Within r2SCAN, Th3PaC4 in R-3m is found to have a compression modulus of 147 GPa.
K5Cu3O4 in Cmcm was studied in r²SCAN+U, where its compression modulus equals 31 GPa.
FeGeSi in Cmce was studied in r2SCAN, where its compression modulus equals 171 GPa.
NiAu3O6 in P3121 was studied in r²SCAN+U, where its compression modulus equals 55 GPa.
Hf4Be2GeSiTe2 in Pmm2 was studied in r²SCAN+rVV10, where its compression modulus equals 67 GPa.
TlCuO in P21/c was studied in r²SCAN+U, where its compression modulus equals 26 GPa.
BaZnI4 in P21/c was studied in r2SCAN, where its compression modulus equals 15 GPa.
Within r2SCAN, CaHfZrN3 in P3m1 is found to have a compression modulus of 204 GPa.